Calculated properties

Task: estimate the r2SCAN+rVV10 result for Ru3AlSb4 [R-3m].
Answer: volume 19.2 Å³/atom

Task: estimate the DFT (r2SCAN) result for cubic AlF<sub>3</sub> [I4<sub>1</sub>32].
Answer: energy of formation -3.73 eV/atom
As measured, AlF3 (trigonal, R-3c) has a formation enthalpy of -1510 kJ/mol (298.15 K).